Relaxed structures from a DFT study of Ge at the coincidence interface of Ru(0001) with β-Si3N4(0001)

They can include metastable forms and reference structures, such as a clean host or a free molecule. Learned potentials proposed many of the starting structures, and made any amorphous part.

A slab (GeN96Ru150Si72), relaxed in r2SCAN with the first 67 atoms held:
319
Lattice="13.5215 0 0 -6.7608 11.71 0 0 0 35.77" pbc="T T F"
N 11.282 1.07 15.294
N 2.063 1.39 15.295
N 6.953 1.432 15.294
N 4.525 4.998 15.295
N 0.169 5.326 15.295
N 8.827 5.316 15.28
N -2.257 8.893 15.28
N 2.044 9.211 15.294
N 6.948 9.215 15.28
Si 5.221 1.648 15.429
Si -1.186 2.462 15.429
Si 9.543 3.704 15.356
Si -1.563 5.524 15.421
Si 5.563 6.399 15.421
Si 2.723 7.604 15.429
Si 5.194 9.401 15.356
Si -1.219 10.318 15.356
Si -4.003 11.5 15.421
N 4.496 0.027 15.486
N -2.228 3.9 15.486
N 4.488 7.787 15.486
N 9.013 0.001 16.692
Si 10.805 0.17 16.692
Si 7.971 1.469 16.692
N 8.974 2.833 16.679
N 2.252 3.904 16.69
Si 8.375 6.158 16.708
N -4.508 7.808 16.66
Si -2.761 8.08 16.708
Si 7.904 9.185 16.708
Si 1.502 10.075 16.692
N -0.181 10.261 16.679
N 4.724 10.329 16.679
Si 1.597 2.174 16.758
N -0.166 2.264 16.848
N 4.882 2.631 16.848
Si 4.079 4.202 16.758
Si 1.082 5.337 16.758
N 2.041 6.818 16.848
N -2.109 6.414 16.856
N 6.606 6.427 16.856
N -4.501 10.583 16.856
Ru -3.128 5.488 18.645
Ru 6.313 7.772 18.645
Ru -3.189 10.163 18.645
Ru 2.24 0.791 18.666
Ru -0.457 0.888 18.69
Ru 6.22 3.066 18.69
Ru 9.002 3.11 18.708
Ru 4.955 5.45 18.666
Ru 7.588 5.405 18.734
Ru -0.438 5.472 18.666
Ru -1.716 7.775 18.734
Ru 0.995 7.76 18.69
Ru -0.434 10.147 18.708
Ru -5.877 10.243 18.734
Ru 4.95 10.166 18.708
Ru 4.944 0.763 18.763
Ru 3.578 3.05 18.85
Ru -1.814 3.144 18.763
Ru 0.849 3.183 18.85
Ru 2.329 5.48 18.85
Ru -4.508 7.808 18.815
Ru 3.627 7.806 18.763
Ru 7.614 0.785 18.866
Ru 10.392 0.82 18.866
Ru 2.272 10.108 18.866
Ge -1.243 8.001 5.473
N -2.235 3.996 6.484
N 4.51 7.8 6.499
N -2.245 11.66 6.489
N 11.262 1.144 6.722
N 2.072 1.411 6.723
N 6.967 1.376 6.691
N 4.487 4.954 6.691
N 0.229 5.387 6.725
N 8.789 5.353 6.686
N 2.055 9.218 6.704
N 6.975 9.221 6.692
Si -1.25 10.184 6.715
Si -1.387 5.575 6.771
N -2.254 8.809 6.825
Si 5.383 1.408 6.937
Si 9.597 3.985 6.924
Si 5.31 6.304 6.939
Si 5.39 9.253 6.935
Si 2.84 0.025 6.963
Si -1.443 2.509 6.953
Si 2.82 7.833 6.96
Si 10.774 0.218 8.041
Si 7.986 1.428 8.032
Si 4.005 4.077 8.046
Si 8.266 6.181 8.05
N 9.025 0.006 8.065
Si 1.543 2.292 8.059
N 4.704 2.428 8.138
N 9.057 2.87 8.118
N 2.259 3.897 8.08
Si 1.22 5.32 8.069
N 8.963 7.798 8.099
Si 7.956 9.238 8.058
Si 1.552 10.104 8.05
N -0.227 10.28 8.115
N 4.701 10.26 8.13
N -0.224 2.551 8.157
N -2.077 6.364 8.175
N 6.503 6.415 8.152
N 2.314 6.744 8.171
Si -2.84 7.947 8.188
N -4.441 10.627 8.156
N 4.511 0.005 9.54
N 11.301 1.007 9.571
N 1.977 1.419 9.578
N 7.012 1.476 9.557
Si 5.254 1.623 9.613
Si -1.215 2.457 9.62
Si 9.489 3.732 9.598
N 11.262 3.9 9.551
N 4.534 4.899 9.569
N 8.728 5.327 9.562
N 0.245 5.374 9.579
Si -1.511 5.516 9.601
Si 5.53 6.353 9.623
Si 2.733 7.64 9.631
N 4.506 7.814 9.555
N -2.256 8.826 9.593
N 1.991 9.238 9.57
N 6.997 9.295 9.57
Si 5.24 9.439 9.606
Si -1.219 10.261 9.567
Si -4.021 11.538 9.623
N 9.012 0.002 11.015
Si 10.768 0.19 11.004
Si 7.976 1.429 10.999
Si 1.533 2.289 11.013
N 4.739 2.472 11.042
N 9.011 2.866 11.022
N 2.253 3.901 11.023
Si 4.007 4.084 11.009
Si 1.214 5.33 11.015
Si 8.289 6.194 10.999
N -2.021 6.372 11.042
N 6.527 6.373 11.045
N 9.012 7.805 11.011
Si -2.753 7.984 11.028
Si 7.977 9.237 11.003
Si 1.531 10.1 11.001
N -0.235 10.273 11.007
N 4.731 10.282 11.029
N -4.508 10.673 11.049
N -0.228 2.47 11.051
N 2.25 6.769 11.054
N 6.984 1.456 12.445
N 8.768 5.325 12.44
N 2.002 9.226 12.448
N 6.984 9.259 12.442
N 4.503 0.003 12.492
N 11.287 1.032 12.45
N 2.01 1.421 12.459
Si 5.223 1.619 12.496
Si -1.212 2.475 12.5
Si 9.512 3.718 12.463
N -2.252 3.905 12.497
N 4.524 4.934 12.455
N 0.224 5.355 12.46
Si -1.535 5.518 12.493
Si 5.543 6.377 12.496
Si 2.744 7.621 12.502
N 4.504 7.805 12.498
N -2.235 8.838 12.453
Si 5.221 9.42 12.467
Si -1.215 10.286 12.457
Si -4.013 11.527 12.498
N 9.013 0.001 13.916
Si 10.775 0.182 13.882
Si 7.975 1.437 13.88
Si 1.537 2.287 13.895
N -0.219 2.464 13.944
N 4.736 2.484 13.94
N 9.018 2.868 13.893
N 2.253 3.904 13.923
Si 4.011 4.093 13.893
Si 1.209 5.332 13.895
Si 8.295 6.194 13.872
N -2.031 6.379 13.939
N 6.538 6.376 13.939
N 2.24 6.765 13.945
N -4.508 7.807 13.896
Si -2.753 7.99 13.879
Si 7.976 9.235 13.873
Si 1.526 10.095 13.881
N -0.234 10.285 13.89
N 4.731 10.273 13.894
N -4.511 10.666 13.94
Ru 0.914 1.539 20.807
Ru 3.59 1.502 20.829
Ru 6.286 1.566 20.815
Ru 11.733 1.576 20.816
Ru -0.495 3.942 20.829
Ru 4.968 3.925 20.808
Ru 7.648 3.887 20.795
Ru 10.34 3.92 20.769
Ru 0.873 6.242 20.806
Ru 9.008 6.203 20.791
Ru 3.66 6.261 20.828
Ru -3.118 8.603 20.791
Ru -0.434 8.584 20.795
Ru 2.259 8.563 20.817
Ru 4.985 8.6 20.769
Ru 7.627 8.61 20.791
Ru -1.807 10.896 20.767
Ru 6.304 10.945 20.794
Ru 8.99 1.581 20.888
Ru 2.252 3.902 20.854
Ru -1.829 6.235 20.871
Ru 6.312 6.271 20.871
Ru -4.49 10.912 20.87
Ru 0.894 10.898 20.888
Ru 3.634 10.937 20.889
Ru 2.248 0.774 22.945
Ru 0.883 3.119 22.949
Ru 3.617 3.112 22.948
Ru -0.457 5.472 22.944
Ru 2.256 5.483 22.948
Ru 4.963 5.466 22.944
Ru 7.664 5.462 22.939
Ru 10.348 5.461 22.947
Ru -1.802 7.812 22.94
Ru 6.311 7.825 22.947
Ru -3.144 10.141 22.947
Ru 7.656 10.15 22.94
Ru 4.961 0.765 22.965
Ru 7.645 0.777 22.958
Ru 10.368 0.797 22.958
Ru 13.065 0.785 22.954
Ru 6.306 3.119 22.953
Ru 9.012 3.145 22.954
Ru 11.701 3.129 22.964
Ru -4.509 7.808 22.959
Ru 0.906 7.81 22.953
Ru 3.616 7.82 22.965
Ru -0.471 10.139 22.954
Ru 2.265 10.141 22.957
Ru 4.976 10.141 22.955
Ru 0.903 1.563 25.111
Ru 3.601 1.561 25.109
Ru 6.306 1.564 25.114
Ru 9.011 1.562 25.114
Ru 11.721 1.561 25.115
Ru -0.451 3.905 25.109
Ru 2.252 3.903 25.088
Ru 4.953 3.905 25.111
Ru 7.658 3.905 25.107
Ru 10.361 3.907 25.112
Ru -1.807 6.245 25.115
Ru 0.898 6.241 25.111
Ru 3.605 6.242 25.11
Ru 6.31 6.247 25.114
Ru 9.01 6.244 25.103
Ru -3.155 8.585 25.102
Ru -0.453 8.584 25.107
Ru 2.25 8.581 25.114
Ru 4.96 8.589 25.113
Ru 7.661 8.589 25.102
Ru -4.507 10.925 25.116
Ru -1.806 10.924 25.113
Ru 0.901 10.926 25.115
Ru 3.604 10.929 25.116
Ru 6.311 10.929 25.109
Ru -0.45 0.779 27.248
Ru 2.252 0.78 27.237
Ru 4.955 0.777 27.25
Ru 7.66 0.779 27.24
Ru 10.364 0.779 27.241
Ru 0.899 3.121 27.241
Ru 3.603 3.12 27.241
Ru 6.307 3.123 27.248
Ru 9.011 3.123 27.241
Ru -0.453 5.462 27.237
Ru 2.252 5.463 27.24
Ru 4.956 5.463 27.236
Ru 7.662 5.464 27.239
Ru 10.362 5.465 27.242
Ru -1.807 7.805 27.24
Ru 0.898 7.803 27.249
Ru 6.311 7.806 27.242
Ru -3.158 10.143 27.242
Ru -0.453 10.144 27.241
Ru 2.252 10.146 27.242
Ru 4.958 10.148 27.241
Ru 7.661 10.144 27.24
Ru 11.716 3.123 27.251
Ru 3.606 7.804 27.251
Ru 9.012 7.805 27.253
Ru 0.899 1.563 29.289
Ru 3.604 1.558 29.288
Ru 6.309 1.561 29.288
Ru 9.012 1.559 29.288
Ru 11.718 1.558 29.288
Ru -0.453 3.901 29.288
Ru 2.253 3.901 29.281
Ru 4.953 3.899 29.288
Ru 7.661 3.902 29.287
Ru 10.363 3.903 29.288
Ru -1.804 6.243 29.293
Ru 0.903 6.242 29.288
Ru 3.604 6.244 29.288
Ru 6.307 6.243 29.293
Ru 9.012 6.243 29.29
Ru -3.157 8.585 29.29
Ru -0.454 8.586 29.288
Ru 2.25 8.583 29.288
Ru 4.959 8.586 29.288
Ru 7.66 8.585 29.29
Ru -4.51 10.929 29.294
Ru -1.806 10.925 29.288
Ru 0.9 10.928 29.288
Ru 3.603 10.928 29.289
Ru 6.309 10.925 29.287
